First-principles data

amorphous SiO<sub>2</sub> with 4.1 OH per 100 Å² of surface, reaction O-[C4H12NSi]* + HfI4 → O-HfI3* + [C4H12NSi]I at a full inhibitor layer of bis(dimethylamino)dimethylsilane (bound by SiMe2(NMe2)2 + H* → SiC4H12N* + C2H7N; 2.1 per nm²), 1.45 nm² cell
functional: optB88-vdW//r2SCAN+rVV10
remark: not checked against measurements; one patch of a glass that a learned potential made; the slab has a lower form
energy of the transition state with respect to the separated reactants: 1.01 eV
activation barrier relative to the adsorbed state: 1.59 eV
ΔE<sub>r</sub> for forming the adsorbed products from the non-interacting reactants: 0.59 eV
energy of the separated products relative to the separated reactants: 0.17 eV

Σ11 (995)/(-3 -3 13)[1-10] asymmetric tilt grain boundary in fcc Rh
functional: r²SCAN
remark: a lower structure may exist; may depend on the cell's size
minimum Rh-Rh distance: 2.37 Å

α-Al<sub>2</sub>O<sub>3</sub>, Sb-on-Al substitution, charge +1, spin 1/2, about C3 symmetry, nucleus: O with 4 Al at 1.84 to 2.00 Å, 4.2 Å from the atom with the most spin, mean of 3 alike
functional: HSE
remark: this charge is never the stable one
isotropic ¹⁷O hyperfine constant A<sub>iso</sub>: -6.07 MHz
oxygen-17 anisotropic hyperfine constant b, defined by A∥ = a + 2b: -1.23 MHz
N↑ − N↓ in the atom's Voronoi cell: 0.007 electrons
net s-electron spin within the atom's projector augmented-wave sphere: 0.001 electrons
N<sub>p</sub>↑ − N<sub>p</sub>↓ in the atom's PAW sphere: 0.005 electrons

stepped silicon (001)-(2×1) surface, nonrebonded SB edge structure, all other surface sites capped by H, reaction SiCl4(g) → SiCl3* + Cl* (dissociative adsorption) at two neighbouring atoms of a step's edge (bare Si and bare Si), 4.73 nm² cell
functional: r2SCAN+rVV10
length of the newly formed Si-Si bond in the product: 2.36 Å
d_Cl-Si (new bond, final state): 2.09 Å

amorphous TiO<sub>2</sub> with 4.1 OH per 100 Å² of surface, inhibitor layer of acetylacetone (enol) (bound by Hacac + OH* → C5H7O2* + H2O), 1.46 nm² cell
functional: r2SCAN+rVV10
remark: this method missed its lab check on layers' densities and losses; one patch of a glass that a learned potential made; sensitive to the site
saturation density of molecules, until sites are exhausted or further molecules bind over 1.0 eV more weakly than the first: 2.0 molecules per nm²

aqueous cleavage of the Si-O bond of SiF2-O in the ring SiF2O(SiH2O)4 (a cluster model of SiO2) by OH⁻, 3 further explicit waters, etchant at 1 mol/L, associative path
functional: ωB97M-V/C-PCM//B3LYP-D4
remark: this method missed its lab check
G(reactant complex) − G(separated reactants) at 25 °C: 35.2 kJ/mol
ΔG of the adduct intermediate with respect to the separate reactants at 25 °C: -63.7 kJ/mol
free energy of the second transition state (Si–O bond breaking) relative to the isolated reactants at 25 °C: -4.7 kJ/mol
Gibbs energy ΔG of the post-reactive complex relative to the reactants at infinite separation (25 °C): -50.7 kJ/mol

bare (100) face of TiN, tricarbonyl(1,3-cyclohexadiene)ruthenium adsorbed on a full inhibitor layer of acetylacetone (enol) (bound by Hacac → C5H7O2* + ½ H2; 3.4 per nm²), less one molecule per cell,, 1.78 nm² cell
functional: optB88-vdW//r2SCAN+rVV10
remark: not checked against measurements; its electronic state is in doubt
adsorption energy of the intact molecule, negative when bound: -0.57 eV

oxygen vacancy near the GeO<sub>2</sub>/Ge(001) interface, 0.8 Å into the Ge from interface 2, at a site bonded to 2 Ge
functional: HISS
remark: one site in one model; shallow levels aren't counted
thermodynamically stable charge state across the entire band gap of Ge: 0.00 e

Ru(dmbd)(CO)3 adsorbed on Ru/Si-terminated CsCl-type RuSi(110) precovered with 1.2 dmbd per nm², 1.7 nm² cell, dmbd: 2,3-dimethylbutadiene
functional: r2SCAN+rVV10//rev-vdW-DF2
remark: the same calculation in rev-vdW-DF2 missed its lab check on clean surfaces
adsorption energy E<sub>ads</sub> (negative = bound): -0.84 eV
adsorption energy relative to that on the clean surface (positive = destabilized): 0.16 eV

MgO (Fm-3m), Be on Mg's site
functional: DD-RSH-CAM
remark: the carriers may be the host's own; a charge may not be stable
highest stable charge state: 2 e

amorphous InGaZnO<sub>4</sub> with a low mass density of 5.53 g cm⁻³, Zn atom (bonded to 3 O; 2.33 Å from the defect) at interstitial H (charge -1; as a hydroxyl; nearest metals Zn at 2.3 Å, In at 2.5 Å, In at 2.6 Å, In at 3.0 Å and Ga at 3.5 Å)
functional: HSE06 on r2SCAN geometries
remark: such values missed their lab check; a learned potential made the glass; metals trap two of the electrons, and in HSE06 such forms are almost never as stable as charge +1; includes a lasting rearrangement of the glass
⁶⁷Zn quadrupole coupling C_Q (eQV_zz/h): 48.2 MHz

non-crystalline Ga-Zn oxide of metal composition Ga:Zn = 2:1, O atom (bonded to 3 Ga at 1.83 to 2.00 Å), defect-free, quenched sample 1
functional: LAK on r2SCAN geometries
remark: such values missed their lab check; a learned potential made the glass
¹⁷O C_Q: 5.15 MHz

gas-phase dissociative ionization e⁻ + WCl5(NEtMe) → WCl5⁺ + NEtMe + 2 e⁻
functional: r2SCAN-D4//ωB97X-D3(BJ)
remark: not checked against measurements
thermochemical reaction threshold ΔE(0 K): 10.55 eV

SiHMe3 adsorbed on bare β-Ga2O3(010), coverage 0.73 per nm², reacted: split into SiC3H9 (on O) and H (on Ga), 1 Si-H bond opened
functional: RPBE-D3//r2SCAN+rVV10
remark: not checked against measurements; the surface is metastable, as it has a lower form; other products may be lower
reaction energy for chemisorption from the gas, with reaction at the surface (negative = exothermic): -2.81 eV

4H-polytype SiC, (000-1) surface with bilayer steps, remaining dangling bonds terminated by H, reaction SiHCl3(g) → SiCl3* + H* (dissociative adsorption) at two neighbouring atoms of a step's edge (bare Si and bare Si), 2.62 nm² cell
functional: r2SCAN+rVV10
length of the newly formed Si-Si bond in the product: 2.46 Å
d_H-Si (new bond, final state): 1.48 Å

Ru(tmm) adsorbed on Ru(10-11), tmm: trimethylenemethane
functional: optB88-vdW//rev-vdW-DF2
remark: the same calculation in rev-vdW-DF2 missed its lab check
ΔE<sub>f</sub> (vs. Ru(s), CH<sub>4</sub>(g), H<sub>2</sub>(g)): 2.96 eV

gas-phase dissociative ionization e⁻ + VCl3(NHMe) → VCl2(NHMe) + Cl⁺ + 2 e⁻
functional: ωB97M-V//ωB97X-D3(BJ)
remark: not checked against measurements
thermochemical reaction threshold ΔE(0 K): 16.25 eV

gas-phase dissociative ionization e⁻ + Sn(tBu)(NMe2)2 → Sn(tBu)(NMe2)⁺ + NMe2 + 2 e⁻
functional: B2GP-PLYP-D3(BJ)//ωB97X-D3(BJ)
remark: not checked against measurements
thermochemical reaction threshold ΔE(0 K): 8.10 eV

BH<sub>2</sub>OC(CH<sub>3</sub>)(CHC(CH<sub>3</sub>)(O))* → BHOC(CH<sub>3</sub>)(CHC(CH<sub>3</sub>)(O))* + H* on Cu(111)
functional: RPBE//rev-vdW-DF2
remark: the reactant is unbound in this method, so this means little
forward activation barrier from the adsorbed reactant: 0.59 eV

oxygen vacancy near the a-Al<sub>2</sub>O<sub>3</sub>/a-InGaZn<sub>4</sub>O<sub>7</sub> interface, 6.7 Å into the amorphous InGaZn4O7 from interface 2, total charge 0, reaction: the O vacancy + H2 → 2 H on its cations
functional: r2SCAN+rVV10 + transition-state theory with a kT/h prefactor
remark: one path at one site in one model; the products have a lower arrangement; not checked against measurements
log10 of the backward rate constant in s⁻¹, including ZPE correction, at 125 °C: 3.1
log10 of the backward rate constant in s⁻¹, including ZPE correction, at 400 °C: 7.3

β-Si3N4 (P63/m), Mg on Si's site next to Si on N's site, charge -2, C1 but nearly Cs symmetry, local vibrational mode: the highest of 4 found about its light atoms, mostly of atoms other than the defect's Mg
functional: RPBE at r2SCAN's lattice
remark: further local modes may be missing
ω<sub>harm</sub>: 1204 1/cm

an O vacancy near the interface of Al2O3 on 4H-SiC(0001), 5.9 Å into the amorphous Al2O3 from interface 1, the Si face, (0001), of 4H-SiC against Al2O3, at a site bonded to 3 Al
functional: r²SCAN
remark: one site in one model; includes a wider rearrangement of the stack; not converged with the cell's size; a lower structure may be missing; the same calculation in HSE06 missed its lab check
effective correlation energy U (negative for negative-U behavior), charge state +1: -0.45 eV

Ta-doped m-HfO<sub>2</sub> (space group P21/c), 12.5% Ta and 3.12% charge-compensating vacancies on the cation sites, stress-free, one quasi-random Hf27Ta4O64 cell
functional: DFT-LDA
remark: not checked against measurements
smallest of the three pseudocubic lattice parameters: 5.035 Å
intermediate axis length of the pseudocubic unit cell: 5.128 Å
largest pseudocubic lattice parameter: 5.197 Å

reaction tmeda* → CH3N(CH2)CH2CH2N(CH3)CH3* + H* on Si-terminated CoSi2(111), tmeda: tetramethylethylenediamine
functional: RPBE//rev-vdW-DF2
remark: not checked against measurements
reaction energy relative to isolated adsorbed species, without coadsorbate interactions: 0.40 eV